Computed values

When an In atom (bonded to 5 O and 1 H; to 5 O without the defect; 2.08 Å from the defect) at an O vacancy holding one H (charge +1; as H on metal; the missing O was bonded to 2 In and 1 Ga; nearest metals Ga at 1.9 Å, In at 2.1 Å, In at 2.7 Å, In at 3.3 Å and In at 3.5 Å) in amorphous In-Ga oxide (In:Ga = 2:1) is calculated with HSE06 on r2SCAN geometries (remark: such values missed their lab check, which had only other elements; a learned potential made the glass; the sign means little, as η is near 1), the QCC C_Q for In-115 is 313 MHz.
When the aqueous conversion of [Ga(C3H4N2)2(OH)(H2O)3]²⁺ (octahedral, singlet, ligand bound by 2 ring N, protonated at ring N ×2) to [Ga(C3H4N2)2(OH)(H2O)2]²⁺ (trigonal bipyramidal, singlet, ligand bound by 2 ring N, protonated at ring N ×2) (balanced by liquid water; ligand, in any protonation state: imidazole) is calculated with r2SCAN-D4/SMD//B3LYP-D4 with no outer waters (remark: not checked against measurements), the standard free energy change ΔG° at 25 °C is 5.9 kJ/mol.
When Al on Si's site next to P on Si's site in ZrSiO4 [I41/amd] (charge +1, spin 1/2, about Cs symmetry, nucleus: Si with 4 O at 1.62 to 1.63 Å, 3.54 Å from the atom with the most spin, mean of 2 alike) is calculated with HSE06, the integrated spin magnetization in the atom's Voronoi volume is 0.000 electrons.
When the reaction SbH3(g) → SbH2* + H* (dissociative adsorption; SbH2 goes to the Ge atom and H to the Sn atom) at neighbouring atoms of two dimers in one row (bare Ge and bare Sn) on clean Ge(001)-(2×1) surface (periodic surface cell, 2.56 nm²) is calculated with r2SCAN+rVV10, the transition-state interatomic distance of the Sb–Ge bond made in the reaction is 2.64 Å, the transition-state interatomic distance of the H–Sn bond made in the reaction is 2.05 Å, the TS bond length of the Sb–H bond that is cleaved is 1.98 Å and the lower bound on the imaginary frequency of the transition state is 597 cm^-1.
We ran r2SCAN on a N interstitial (Nᵢ) in cubic BN (charge +1, D2d symmetry, atom: the defect's N, with 1 N and 2 B as neighbours) and found that its on-site force constant along the stiffest axis (all other atoms fixed) is 84.5 eV/Å², its self-force constant along the middle principal axis with the rest of the lattice frozen is 40.8 eV/Å² and its on-site IFC (softest axis, other atoms fixed) is 16.2 eV/Å².
When the S–S complex (S_O–S_O) in m-HfO₂ (charge -1, spin 1/2, on the O site with 3 Hf at a mean 2.08 Å and the O site with 3 Hf at a mean 2.08 Å, about C1 symmetry, nucleus: Hf with 5 O at 2.08 to 2.38 Å and 2 S at 2.41 to 2.45 Å, with the most spin) is calculated with HSE06 (remark: hardly checked against measurements for such a metal; the orbital term is left out, and may be large; the isotropic part lacks core polarization), the ¹⁷⁷Hf Fermi contact hyperfine interaction is 38.0 MHz and the ¹⁷⁷Hf dipolar HFC A_dip (A∥ = A_iso + 2A_dip) is 9.42 MHz.
When a Ga atom (with a share of the trapped electrons; neighbours O at 1.86, 1.93 and 1.94 Å; nearest metal Ga at 2.51 Å; 2.6 Å from the defect) at interstitial H (charge -1; as a hydroxyl; nearest metals Zn at 2.5 Å, Ga at 2.5 Å, Ga at 2.5 Å, Ga at 2.6 Å and Ga at 2.8 Å) in amorphous Ga-Zn-O with Ga:Zn = 5:1 is calculated with HSE06 ΔSCF on r2SCAN geometries (remark: not checked against measurements; a learned potential made the glass; metals trap two of the electrons; includes a lasting rearrangement of the glass; without the cell's charged background, about 0.2 eV higher per unit of positive charge), the core-electron binding energy shift ΔCEBE of Ga 2p from the Ga mean in the defect-free film is -0.21 eV.
We ran r2SCAN molecular dynamics on one impact of a neutral 5 eV F atom on pristine W(110) (incidence along the surface normal, impact parameter 0.87 Å with respect to first-layer W and 0.84 Å with respect to W at 2.1 Å depth, surface temperature 0 K, depth counted downward from the top host atom) (remark: one trajectory, not a mean) and found that its projectile kinetic energy at 1.1 fs is 6.97 eV, its projectile kinetic energy at 8.3 fs is 8.29 eV, its projectile kinetic energy at 15 fs is 9.20 eV, its projectile kinetic energy at 22.4 fs is 2.37 eV, its projectile kinetic energy at 23.7 fs is 2.37 eV and its projectile kinetic energy at 32 fs is 7.73 eV.